Computed values

| Formula | Symmetry | Case | Method | Remark | Result |
|---|---|---|---|---|---|
| monoclinic Ga$_{2}$O$_{3}$ | - | complex of a Li atom occupying a Ga lattice site and a S atom occupying an O lattice site, charge -2, on the O site with 3 Ga at 1.84 to 1.94 Å and the Ga site with 4 O at 1.84 to 1.87 Å, atom: Ga with 5 O at 1.95 to 2.13 Å and 1 S at 2.24 Å, 2.2 Å from the defect | r2SCAN ΔSCF | such values missed their lab check, which had only other elements | Ga 2p BE shift referenced to the same crystallographic site in the pristine host -0.76 eV; Ga 2p core-level binding energy shift relative to the average over Ga sites in the perfect crystal -0.80 eV; initial-state contribution to the Ga 2p core-level shift relative to the same site in the perfect crystal -0.51 eV; core-hole screening component of the gallium 2p XPS chemical shift vs. the same crystallographic site in the defect-free crystal -0.25 eV |
| amorphous In-Zn oxide (In:Zn = 1:2) | - | In atom (bonded to 6 O; 3.70 Å from the defect) at interstitial H (charge +1; as a hydroxyl; nearest metals In at 2.5 Å, In at 2.5 Å, In at 2.6 Å, In at 2.7 Å and In at 3.5 Å) | HSE06 on r2SCAN geometries | such values missed their lab check, which had only other elements; a learned potential made the glass; includes a lasting rearrangement of the glass | ¹¹⁵In NMR quadrupolar coupling parameter C_Q 186 MHz |
| clean Co(0001) | - | ordered monolayer of the carboxylic acid C12H24O3 (R-COOH → RCOO* + ½ H2, R = 11-hydroxyundecyl), 5.44 molecules per nm², 2 per cell | optB88-vdW on rev-vdW-DF2 geometries | not checked against measurements; noisy by about 0.05 eV | work function of the surface without the monolayer 5.24 eV |
| In-Ga-O in the amorphous phase (In:Ga at. ratio 1:5) | - | O atom (bonded to 3 Ga; 2.71 Å from the defect) at interstitial H (charge +1; as a hydroxyl; nearest metals Ga at 2.3 Å, Ga at 2.5 Å, Ga at 2.6 Å, Ga at 3.0 Å and Ga at 3.2 Å) | HSE06 on r2SCAN geometries | such values missed their lab check; a learned potential made the glass | ¹⁷O quadrupolar coupling constant C_Q 6.07 MHz |
| wz-AlN:Zn,Ge with 16.7% Zn and 16.7% Ge as percentages of all cation sites | - | stress-free, one quasi-random Al32Zn8Ge8N48 cell, uniform polarization reversal through the layered hexagonal structure | HSE06 on r2SCAN+rVV10 geometries | - | theoretical E$_{g}$ (at the transition state) 2.45 eV |
| Ga-Zn-O in the amorphous phase (Ga:Zn at. ratio 1:1) | - | O atom (bonded to 1 Ga and 3 Zn; 2.49 Å from the defect) at an O vacancy holding one H (charge -1; as H on metal; the missing O was bonded to 2 Ga and 2 Zn; nearest metals Ga at 1.1 Å, Ga at 1.7 Å, Zn at 2.3 Å, Zn at 2.4 Å and Zn at 3.5 Å) | r²SCAN | such values missed their lab check; a learned potential made the glass; metals trap two of the electrons | ¹⁷O quadrupolar coupling constant C_Q -3.01 MHz; η (EFG) 0.39 |
| In-Ga-Zn oxide (amorphous, 2:1:1 metal atomic ratio) | - | O atom (neighbours Zn at 2.06 Å (which has 4 O), In at 2.16 Å (5 O), In at 2.20 Å (6 O), In at 2.22 Å (6 O)), defect-free, quenched sample 7, 1 eV broadening, energy scale calibrated to ZnO's measured peak | LAK with a full core hole on r2SCAN geometries | not checked against measurements; a learned potential made the glass | absolute height of the 1st of 3 peaks in the oxygen K-edge absorption spectrum 0.87 Mb; O K-edge XANES peak height (absolute cross section, 2nd of 3 peaks) 0.91 Mb; peak absorption cross section σ$_{peak}$ at the oxygen K edge (3rd peak out of 3) 0.62 Mb |
| amorphous HfO2 on amorphous In3GaZn2O8 | - | Hf atom (bonded to 5 O at 1.96 to 2.07 Å; 2.3 Å from the defect's centre; 2.1 Å into the amorphous HfO2 from the interface) at an O vacancy with added 2 H (charge +4; at the interface) in a stack | HSE06 ΔSCF | atoms' shifts narrowly missed their lab check; one small model of the interface; includes a wider rearrangement of the stack; the passivant doesn't stay bonded at the defect; the frozen core made Hf's shifts 21% too large in test molecules | Hf 4f binding energy shift relative to the average inside the defect-free amorphous HfO$_{2}$ 1.04 eV |
| α-quartz SiO2(0001) with 9.7 geminal silanols per nm² | - | etch step (*O)SiF3 + FNO(g) → *ONO + SiF4(g) (FNO breaking the last Si-O back bond; once the site has reacted with 1 HF), 1.44 nm² cell | transition-state theory on rev-vdW-DF2//r2SCAN+rVV10 | r2SCAN+rVV10 missed its lab check on barriers; a lower path may exist; this method's largest rise lies between other states | common logarithm of the rate constant in s⁻¹ at 25 °C for barrier crossing from an intermediate -1.3 |
| diffusion of the pair of substitutional Cu and a vacancy on Ni sites in bulk MnP-type NiSi | - | - | r²SCAN | not checked against measurements | energy barrier for migration 2.49 eV |
| 4H-SiC | P63mc | Pd on C's site, 4H polytype, hexagonal (h) C site, neutral, averaged over directions | PBEsol (partly with r2SCAN force constants) + T-matrix and Boltzmann transport | the same calculation in r2SCAN missed its lab check; from a small supercell, whose images affect the defect strongly | defect concentration for a 10% reduction in lattice thermal conductivity at room temperature 1e+18 cm⁻³; defect concentration for a 50% reduction in lattice thermal conductivity at room temperature 2.6e+19 cm⁻³ |
| bare TiN(100) | - | band of the Ti-O stretch of O bonded to Mo and Ti (the lower in wavenumber of 2 such; one mode per cell) at the reacting site after the step MoO2Cl2 → MoO2Cl* + Cl*, 1.2 nm² cell | rev-vdW-DF2 | not checked against measurements; the product may have lower forms | IR intensity per cell with the field normal to the surface 2.2 km/mol |
| hydroxylated m-HfO$_{2}$(-111) slab carrying 2.3 terminal OH and 2.3 bridging OH groups per square nanometre | - | reaction O-H* + SiH2(NHtBu)2 → O-SiH2(NHtBu)* + tBuNH2 (first ligand exchange), 1.31 nm² cell | r2SCAN+rVV10 | a more strongly bound state lies off this path; the gas binds more strongly elsewhere, from where a barrier would be higher; the saddle may be that of another motion | ZPE(TS) − ZPE(adsorbed reactants) 0.04 eV |
| 4H polytype of SiC (P6₃mc) with oxygen substituted for 2.78% of its silicon atoms (1.3×10²¹ dopants per cm³) | - | periodic array of neutral dopants, site beside 4 C (hexagonal), at the undoped r2SCAN lattice, site symmetry m, no spin-orbit coupling | TASK on r2SCAN geometries | not checked against measurements; another form is close in energy, and other methods may prefer it | electron–dopant coupling strength (RMS matrix element × cell volume, Δk = 0.79 Å⁻¹, 0.40 eV from the CB edge) 59 eV Å³ |
| amorphous SiBCN with 8% H (modelled as Si28B24N54C8H10) | - | reaction B-C + HBr → B-Br + H-C of one molecule with one B-C bond, at one 1.61 Å bond picked for a low transition state and for a low product, with the attacked B bonded to 2 N and 1 C, and the leaving C to 4 B at angles of 109°, 111° and 118° to the bond, with the molecule beside it, before it reacts | r2SCAN+rVV10 | the glass is a bond-switching model | B–C distance (attacked atom to leaving atom) 1.61 Å; B(attacked)–Br(molecule) distance 4.92 Å; Br(molecule)–H(transferred) distance 1.53 Å; distance d(C–H) between the leaving and transferred atoms 6.50 Å |
| a bilayer of H-MoSTe (S-Mo-Te from the bottom) in AbA CbC stacking | - | sites lettered from the bottom, anions in capitals | HSE06 on r2SCAN+rVV10 geometries | not checked against measurements; rough, as the gap is nearly or fully closed | zone-center VBM energy with the top-side vacuum level set to zero -3.378 eV; layer 1 character of the valence-band maximum (bottom layer = 1) 98 %; layer 2 character of the valence-band maximum (bottom layer = 1) 2 %; vacuum-aligned CBM at K (top-side vacuum reference) -3.236 eV; contribution of layer 1 from the bottom to the conduction band minimum 0.00 %; contribution of layer 2 from the bottom to the conduction band minimum 100 % |
| MoOF$_{4}$ adsorbed on Mo(110) with a precoverage of 3.6 C$_{2}$H$_{5}$ nm⁻² | - | 1.12 nm² cell | optB88-vdW//rev-vdW-DF2 | the same calculation in rev-vdW-DF2 missed its lab check on clean surfaces; the layer rearranges into a higher form than its reference, and a lower one may exist; it may split as it lands | binding energy to the surface (negative if bound) -3.72 eV; change in adsorption energy relative to the clean surface (positive = weaker binding) -0.02 eV |
| outward diffusion of P at the stepped Ir(211) surface | - | 1.4 P atoms/nm², from its most stable site 2.15 to 4.3 Å deep to that up to 2.15 Å deep | rev-vdW-DF2 | not checked against measurements; metastable, as a structure with a displaced host atom lies over 1 eV lower; the saddle leads to a state with a displaced host atom; not the effective barrier, as the route passes a lower minimum that would trap the atom | energy of the saddle point relative to the starting site, without zero-point energy 0.11 eV |
| the gas-phase dissociative ionization e⁻ + Ti(OMe)4(AsH3) → Ti(OMe)3(AsH3) + OCH3⁺ (rearranged) + 2 e⁻ | - | - | B2GP-PLYP-D3(BJ)//ωB97X-D3(BJ) | not checked against measurements | 0 K thermochemical limit for the reaction 11.41 eV |
| clean Ru(0001) | - | band of the up-and-down vibration of H bonded to three Ru (one mode per cell) at the reacting site after the step NH2* → NH* + H* (earlier: NH2 is adsorbed alone), 1.0 nm² cell | r2SCAN+rVV10 | not checked against measurements; the product may have lower forms | IR intensity per cell with the field normal to the surface 0.3 km/mol |
| vacancy–substitutional complex V_Se–Co_Mo in a freestanding 2H-MoSe$_{2}$ sheet | - | - | rev-vdW-DF2 | such values missed their lab check | donor level (0/+) above E$_{v}$ 0.24 eV; donor level (0/+) below E$_{c}$ 1.26 eV; CTL (+1/0) w.r.t. vacuum -5.30 eV; acceptor level (−/0) above E$_{v}$ 1.29 eV; acceptor level (−/0) below E$_{c}$ 0.21 eV; CTL (0/-1) w.r.t. vacuum -4.25 eV |
| O-site vacancy in a low-density amorphous InGaZnO$_{4}$ model (5.24 g/cm³) | - | 168-atom sample no. 3 | r2SCAN + transition-state theory | a learned potential made the glass; not checked against measurements; corrected for the glass's own relaxation | trap-limited defect diffusivity at 100 °C as log10(D in cm²/s), E$_{F}$ at the CBM, trapping in charge state 0 -19.5; trap-limited defect diffusivity at 200 °C as log10(D in cm²/s), E$_{F}$ at the CBM, trapping in charge state 0 -15.4; trap-limited defect diffusivity at 300 °C as log10(D in cm²/s), E$_{F}$ at the CBM, trapping in charge state 0 -12.8; trap-limited defect diffusivity at 400 °C as log10(D in cm²/s), E$_{F}$ at the CBM, trapping in charge state 0 -10.9 |
| In-Ga-O in the amorphous phase (In:Ga at. ratio 3:1) | - | Ga atom (neighbours O at 1.85, 1.85 and 1.91 Å; nearest metal In at 3.16 Å; 1.86 Å from the defect) with the most spin in its sphere at an O vacancy with one H 2.6 Å away (charge 0; as H on metal; the missing O was bonded to 2 In and 1 Ga; the metals nearest to the vacant site are Ga at 1.9 Å, In at 2.3 Å, In at 2.3 Å, Ga at 3.0 Å and In at 3.4 Å) | HSE06 on r2SCAN geometries | a learned potential made the glass; this form is never the stable one in HSE06 | site-projected s spin magnetisation (PAW sphere) 0.115 electrons; p spin population ρ$_{p}$ inside the atom's PAW sphere 0.113 electrons; d-projected spin population within the atomic PAW sphere 0.004 electrons |
| reaction Ti(CH3)2Cp2* → Ti(CH3)Cp2* + CH3* on Si-terminated C54-TiSi2(111) precovered with 7.7 CH3 per nm² | - | 1.82 nm² cell | harmonic transition-state theory on rev-vdW-DF2 | this method missed its lab check on clean surfaces' barriers; the surface itself rearranges; may be too fast, as any rise to the separated fragments isn't counted | decadic logarithm of the forward rate coefficient in s⁻¹ at 200 °C 0.5; decadic logarithm of the forward rate coefficient in s⁻¹ at 300 °C 2.5; decadic logarithm of the forward rate coefficient in s⁻¹ at 400 °C 3.9; log10 of the unblocked reaction probability per gas-surface encounter at 300 °C (no blocking by the layer) -10.3 |